First-principles data

According to HISS, the point defect In_Hf in monoclinic HfO2 (μ_tot(q = +1) = 2 μB, μ_tot(q = 0) = 1 μB) (remark: the same atoms are lower as another defect; the host itself traps this carrier about as well; this method missed its lab check) has a (+1/0) level relative to the valence band maximum of 0.88 eV and a (+1/0) level's depth below the conduction band minimum of 5.70 eV.